The lithium interstitial in ordered GeSe$_{0.75}$S$_{0.25}$ (space group P$\bar{1}$) (ordered phase of the alloy) was studied in HSE06 hybrid DFT, where its d$_{NN}$(Li–S) at q = +1 equals 2.33 angstrom.